{"formula": "NaSnN", "sg": "P6_3mc", "xc": "HSE06+D3", "calculated band gap [eV]": 2.0}
{"formula": "Zr4AsTe5", "sg": "C2/m", "xc": "r²SCAN", "ρ [g/cc]": 6.45, "signed distance to the hull of all other phases (positive above) [meV atom⁻¹]": 27, "atomization energy per atom [eV per atom]": 4.80, "density of states at the Fermi level [per eV per atom]": 0.36}
{"formula": "LiIr4Al3", "sg": "I4/mmm", "xc": "r²SCAN", "formation energy of the most stable exchange antisite pair [eV]": 0.17}
{"formula": "Nb12Al3C8", "sg": "P6_3/mcm", "case": "neutral vacancy on the aluminum sublattice", "xc": "r²SCAN", "ΔM_tot per vacancy [Bohr magnetons]": 0.00}